First-principles data

SnGe5Se5Te in P3m1 was studied in PET-MAD-S 1.6 (machine-learned potential), where its elastic stiffness coefficient c44 equals 31.33 GPa, its Poisson's ratio (Hill) equals 0.221, its polycrystalline longitudinal sound velocity equals 3.214 km s⁻¹, its polycrystalline transverse sound velocity equals 1.924 km s⁻¹ and its θ_D from elastic constants equals 216.1 K.
Within r2SCAN, BiLuLa3Sb3 in Amm2 (+1.5% biaxial strain in the (001) plane) is found to have a maximum distance from Bi to its first-shell neighbors of 3.337 angstrom and a strain perpendicular to the (001) plane of -1.063 %.
Within MACE-MPA-0 (machine-learned potential), PuGa2 in P6/mmm (remark: without LO-TO splitting) is found to have a highest optical phonon frequency at Γ of 185 cm^-1.
Within PBEsol, Al3Co2Ti3 in P-62m (remark: without LO-TO splitting) is found to have a highest optical phonon frequency at Γ of 371 cm^-1.